DFT results

When VNaKF6 (F-43m, #216) (+2% biaxial strain in the (001) plane, other dimensions held) is calculated with DFT-PBEsol, the density of states within about 0.2 eV of the Fermi level is 0.825 states/eV per atom, the spin polarisation near the Fermi level is 100 %, the largest spin moment on one atom is 0.946 μB, the energy relative to the unstrained cell is 2.033 meV/atom and the mean in-plane stress, positive in tension is 1.504 GPa. We ran PET-MAD-S 1.6 (machine-learned potential) on PtZrSi2 (Pmc21, #26) and found that its volume is 16.5 Å³/atom. We ran DFT-PBEsol on Ga4PAs2Sb (Pm, #6) and found that its formation energy is -0.24 eV/atom. We ran DFT-PBE on AgZnPt2 (P4/mmm, #123) (-3% biaxial strain in the (001) plane) (remark: doubtful) and found that its density of states within about 0.2 eV of the Fermi level is 0.541 states/eV per atom, its mean Fermi velocity is 5.001 10⁵ m/s and its energy relative to the unstrained cell is 17.57 meV/atom.